Q: What does r²SCAN with semicore states give for a Ga atom (bonded to 4 O at 1.81 to 1.87 Å) in underdense amorphous InGaZnO4 of density 4.75 g/cm³ (defect-free, quenched sample 7) (remark: such values missed their lab check; a learned potential made the glass)?
A: The NQCC C_Q for Ga-71 is -13.6 MHz.

Task: estimate the scalar-relativistic CCSD(T) result for a pair of neutral Ca and Kr atoms in vacuum (lowest electronic state found, relative to the separate atoms) (remark: not checked against measurements).
Answer: two-body interaction energy at 1.6 Å separation 18.72 eV, two-body interaction energy at 1.8 Å separation 9.730 eV, two-body interaction energy at 2 Å separation 5.030 eV, two-body interaction energy at 2.2 Å separation 2.636 eV, two-body interaction energy at 2.4 Å separation 1.440 eV and two-body interaction energy at 2.6 Å separation 0.841 eV

Task: estimate the r²SCAN+rVV10 result for the previously adsorbate-free (110) face of GaAs loaded with 4.4 HF per square nanometer (1.35 nm² cell).
Answer: mean QTAIM (Bader) atomic charge in the starting surface, surface As subsequently bonded to 1 added H -0.63 e, mean Bader charge of surface As bonded to 1 added H, after modification -0.30 e, average initial length of the As–Ga back bonds left unbroken by the modification, for surface As atoms that bond to 1 added H 2.435 Å and final mean length of surviving As–Ga back bonds at surface As coordinated by 1 added H 2.444 Å

Task: estimate the HSE06 ΔSCF on r²SCAN geometries result for an In atom (neighbours O at 2.18, 2.28, 2.34, 2.39, 2.40 and 2.46 Å; H at 1.90 Å; nearest metal Ga at 3.04 Å; 1.9 Å from the defect) at interstitial H (charge -1; as H on metal; nearest metals In at 1.9 Å, In at 2.0 Å, Zn at 3.1 Å, Zn at 3.2 Å and In at 3.3 Å) in amorphous In-Ga-Zn-O (In:Ga:Zn = 2:1:2) (remark: not checked against measurements; a learned potential made the glass; the structure isn't a minimum in HSE06; usually not the lowest form at this charge; without the cell's charged background, about 0.2 eV higher per unit of positive charge).
Answer: XPS chemical shift ΔE_b of the In 3d level relative to its mean in the defect-free film 0.16 eV

Task: estimate the B2GP-PLYP-D3(BJ)//ωB97X-D3(BJ) result for gaseous AlCl2(dmp) (name: dichloro(3-dimethylaminopropyl)aluminium) (remark: not checked against measurements; the ion is at best metastable).
Answer: vertical detachment energy of the anion 1.43 eV

Task: estimate the r²SCAN+rVV10 result for a free-standing (111) film of 5 cation layers cut from cubic (Fm-3m) HfO2 (with 4 H2O taken up on each face per 44 Å² cell) (remark: not checked against measurements; the film left that phase as it relaxed, and what it became depends on the search).
Answer: surface excess stress per side of the slab, parallel to the 7.13 Å cell axis (negative if compressive) 7.29 N/m, excess stress per surface transverse to the 7.13 Å cell edge (positive values tensile) -6.53 N/m and magnitude of the excess stress σ_xy per face (x along the 7.13 Å cell edge) 1.38 N/m

Task: estimate the PBE0-D3(BJ)//ωB97X-D3(BJ) result for NbBr5 + Si2H6 → NbHBr4 + SiH3SiH2Br (gas-phase ligand exchange) (remark: not checked against measurements).
Answer: activation enthalpy at 298 K relative to the separated reactants on the singlet surface 50.6 kJ/mol

Q: What does PBEsol ΔSCF on r²SCAN+rVV10 geometries give for a surface Co atom (bonded to 9 Co, and to C of the adsorbate; 0.2 Å above the adsorbate-free surface's top heavy atom; one of 2 alike) beside reacted W(CO)6 (split into C5O5W (on Co) and CO (on Co)) on adsorbate-free Co (0001) facet (coverage 1.19 per nm²) (remark: its lab check passed, but had no case like this; its calibration, in a metal, may not carry over; other products may be lower; about the mean of a spin-split line)?
A: The binding energy of the Co 2p3/2 photoemission line (zero at the Fermi level, calibrated using one measured line) is 778.14 eV.

Q: What does r²SCAN ΔSCF on HSE06 geometries give for a Si atom (bonded to 2 O at 1.62 to 1.65 Å, 1 Si at 2.28 Å and 1 Ge at 2.36 Å; 0.9 Å into the Si0.5Ge0.5 from the interface) in a stack of relaxed Si0.5Ge0.5(001) capped with SiO2 (remark: atoms' shifts narrowly missed their lab check; one small model of the interface; the alloy is an ordered stand-in; the frozen core made Si's shifts 12% too large in test molecules)?
A: The Si 2p binding energy shift relative to the average inside the Si0.5Ge0.5 layer is 1.49 eV.

Q: What does DFT (r2SCAN) give for the Σ77 (8-23)[11-2] symmetric tilt grain boundary in diamond-cubic Si (remark: not checked against measurements)?
A: The GBE (grain boundary energy) is 0.787 J/m² and the grain boundary expansion (excess volume per unit area) is 0.25 Å.

Q: What does r²SCAN+rVV10 give for F2 adsorbed on a free monolayer of MoS2, with one top S in 16 missing (coverage 0.72 per nm², reacted: split into 2 × F (on Mo), 1 F-F bond opened)?
A: The E_c^nl contribution to E_ads is -0.21 eV.

Task: estimate the DFT-PBEsol result for the band of the bend of OH bonded to Hf and Zr (the 2nd highest in wavenumber of 3 such; one mode per cell) at the reacting site after the step O-H* + HfCl4 → O-HfCl3* + HCl on hydroxylated monoclinic ZrO2(-111), with 4.5 bridging OH per nm² (1.3 nm² cell) (remark: such values missed their lab check in r2SCAN+rVV10; the product may have lower forms; less sure, as it couples to atoms that were held).
Answer: vibrational frequency in the harmonic approximation 581 cm-1

Q: What does DFT (r2SCAN) give for cobalt disilicide (Fm-3m, no. 225) (fluorite-type structure, under a constant hydrostatic pressure of 8 GPa, in tension along [111], other stresses relaxed, stress and strain counted from the hydrostatic state) (remark: the structure may change to another form before the highest stress)?
A: The true tensile stress at 10% strain is 15.6 GPa, the true tensile stress at 12.5% strain is 19.7 GPa, the true tensile stress at 15% strain is 24.9 GPa, the true tensile stress at 17.5% strain is 29.5 GPa, the true tensile stress at 20% strain is 33.5 GPa and the true tensile stress at 22.5% strain is 36.8 GPa.

Q: What does DD-r²SCAN give for a bismuth substitutional on indium (Bi_In) in bixbyite indium oxide (on the In site with 6 O neighbours at a mean 2.19 Å, net spin 1 μB at charge +1 and 0 μB at charge 0) (remark: such barriers missed their lab check, and real ones can be far lower)?
A: The electron capture barrier from Marcus theory (initial charge state +1) is 0.08 eV.

Task: estimate the DFT-PBEsol result for polar orthorhombic (Pca21) Hf0.5Zr0.5O2 with Gd on 3.12% of the cation sites, Ga on 3.12% of the cation sites and compensating vacancies on 1.56% of the O sites (stress-free, one quasi-random Hf15Zr15GdGaO63 cell) (remark: not checked against measurements; 4f levels left out).
Answer: computed E_gap (counting any defect levels) 3.5 eV

Q: What does PBE0-D3(BJ)//ωB97X-D3(BJ) give for the gas-phase ion-pair formation e⁻ + WCp2H → WCpH⁺ + Cp⁻ + e⁻ (remark: not checked against measurements)?
A: The 0 K thermochemical threshold energy is 9.89 eV.

Q: What does transition-state theory on PBEsol with r²SCAN+rVV10's prefactor give for a single Cu adatom on Cu(100) with Au in a quarter of its top layer (remark: not checked against measurements; the added element's arrangement is assumed)?
A: The adatom hop rate per path along the easy diffusion direction at 25 °C is 50 s⁻¹, the adatom hop rate per path along the easy diffusion direction at 100 °C is 7600 s⁻¹, the adatom hop rate per path along the easy diffusion direction at 250 °C is 2.3e+06 s⁻¹ and the adatom hop rate per path along the easy diffusion direction at 400 °C is 5.6e+07 s⁻¹.

Task: estimate the ωB97M-V without VV10//ωB97X-D3(BJ) result for gaseous PMe2(OSiMe3) (name: dimethyl(trimethylsiloxy)phosphine).
Answer: permanent dipole moment (PDM) 0.27 D

Q: What does scalar-relativistic PBE0 give for a pair of neutral S and Ir atoms in vacuum (lowest electronic state found, head-on collision, by centre-of-mass energy) (remark: not checked against measurements)?
A: The apsis of the collision at 300 eV is 0.823 Å, the apsis of the collision at 1000 eV is 0.589 Å and the apsis of the collision at 3000 eV is 0.4158 Å.

Q: What does ωB97M-V//ωB97X-D3(BJ) give for the gas-phase dissociative electron attachment e⁻ + In(EtCp)Me → InMe + EtCp⁻ (remark: not checked against measurements)?
A: The 0 K thermochemical threshold energy is -0.58 eV.

Q: What does RPBE give for the Ca-Mg-Pt compound Ca2MgPt2 (Immm, no. 71) (remark: not checked against measurements)?
A: The ρ₀λ product along a (constant mean free path approximation) is 14.0 ×10⁻¹⁶ Ω m², the ρ₀λ product along b (constant mean free path approximation) is 13.1 ×10⁻¹⁶ Ω m², the ρ₀λ product along c (constant mean free path approximation) is 20.5 ×10⁻¹⁶ Ω m² and the direction-averaged ρ₀λ product (constant mean free path approximation) is 15.3 ×10⁻¹⁶ Ω m².

Task: estimate the RPBE//rev-vdW-DF2 result for the decomposition of surface-bound CHC to surface-bound C2 and hydrogen adatom on Pt(111).
Answer: activation energy from the adsorbed reactant 1.62 eV

Task: estimate the scalar-relativistic ωB97M-V result for a pair of neutral Rb and Tl atoms in vacuum (lowest electronic state found, relative to the separate atoms) (remark: not checked against measurements; lacks spin-orbit coupling, which matters here).
Answer: two-body interaction energy at 3 Å separation -0.097 eV

Q: What does DFT (r2SCAN) give for the asymmetric 54.0° grain boundary (-2 -11 8)/(-4 -1 2) (Σ63) in CsCl-type RuAl (remark: not checked against measurements; a lower structure may exist)?
A: The grain boundary energy (γ_gb) is 1.67 J/m².

Q: What does r²SCAN+rVV10 give for the reaction H(g) → H(surface) on rearranged form of bare C54-TiSi2(001), after adsorbing 15.3 H per nm² (1.57 nm² cell) (remark: not checked against measurements; a rebuilt layer, which a real surface needn't reach)?
A: The mean energy change of the reaction on going from zero to this coverage is -2.52 eV.

Q: What does optB88-vdW//rev-vdW-DF2 give for C40 niobium disilicide (P6_422, no. 181)?
A: The formation enthalpy is -0.4 eV atom⁻¹.
Measurements on it find a formation enthalpy of -32.1 kcal/mol, or -0.464 eV/atom (298 K).

Q: What does ωB97X-D3(BJ) give for gaseous Ti(NEt2) (name: (diethylamido)titanium) (remark: a ground state's spin is unsure)?
A: The zero-point vibrational energy is 3.765 eV.

Q: What does r²SCAN-D4/SMD//B3LYP-D4 with 12 explicit outer waters give for the aqueous equilibrium [Zr(OH)2(H2O)6]²⁺ + C2H4O2 ⇌ [Zr(C2H3O2)(OH)(H2O)6]²⁺ + H2O (ligand, in any protonation state: acetate) (remark: not checked against measurements, and ωB97M-V/SMD's mean absolute error on binding constants is 1.8 log units)?
A: The log K at 25 °C is 0.8.

Q: What does PBEsol + Boltzmann transport with a constant mean free path give for the platinum phosphide Pt5P2 (C2/c, no. 15) (r2SCAN structure, axes b < c < a) (remark: the same calculation in r2SCAN missed its lab check; a component's sign depends on the scattering that is assumed)?
A: The direction-averaged ordinary low-field Hall coefficient R_H at 295 K (negative for electrons) is 0.593 ×10⁻¹⁰ m³/C.

Task: estimate the binary-encounter-Bethe (BEB) theory on Hartree-Fock orbitals with an ωB97M-V threshold result for gaseous Fe(CO)4(NH3) (name: amminetetracarbonyliron) (remark: not checked against measurements; its ionization threshold is unsure; Hartree-Fock's electronic state may differ from DFT's).
Answer: total ionisation cross section σ_ion for 8 eV electrons 0.157 Å², total ionisation cross section σ_ion for 10 eV electrons 0.627 Å², total ionisation cross section σ_ion for 12 eV electrons 1.05 Å², total ionisation cross section σ_ion for 15 eV electrons 1.71 Å², total ionisation cross section σ_ion for 20 eV electrons 3.78 Å² and total ionisation cross section σ_ion for 30 eV electrons 8.82 Å²

Task: estimate the DFT (r2SCAN) result for Pd on Ti's site in amorphous Ti42C17N41 (mean over sites) (remark: not checked against measurements; a learned potential made the glass; some hops end in hardly any well; sites were chosen for an easy hop of the host's atom).
Answer: barrier to jump into a neighbouring Ti vacancy 0.50 eV

Q: What does r²SCAN-D4//rev-vdW-DF2 give for solid Ru(C4H6)(CO)3 (C4H6 has SMILES C=CC=C) (molecular crystal, space group Pnma, 4 formula units per primitive cell, hypothetical packing copied from the Fe analogue) (remark: the same calculation in rev-vdW-DF2 missed its lab check on differences between like compounds; melting and decomposition are ignored; this method overstates metal-organics' vapor pressures, on average over tenfold)?
A: The common logarithm of the equilibrium vapor pressure in Pa at -50 °C is -0.1, the common logarithm of the equilibrium vapor pressure in Pa at 0 °C is 2.7, the common logarithm of the equilibrium vapor pressure in Pa at 25 °C is 3.7, the common logarithm of the equilibrium vapor pressure in Pa at 50 °C is 4.5 and the temperature giving 1 Torr saturation vapor pressure over the solid is 262 K.